| Compound | Space group | Case | Method | γ_surf [J m-2] |
|---|---|---|---|---|
| LuGa3 | Pm-3m | (110) surface | PBE | 1.05 |